Calculated properties

Q: What does r2SCAN + harmonic transition-state theory give for a regular O atom near the interface of SiO2 on Si0.5Ge0.5(001) strained to Si (0.5 Å into the amorphous SiO2 from interface 1, total charge +1, reaction: H in a bond of the channel → H on the interface's O) (remark: one path at one site in one model; the reactants have a lower arrangement; only H's modes are counted; no tunnelling; not checked against measurements)?
A: The kinetic isotope effect on the forward rate, hydrogen over deuterium (at 125 °C) is 2.1 and the kinetic isotope effect on the forward rate, hydrogen over deuterium (at 400 °C) is 1.7.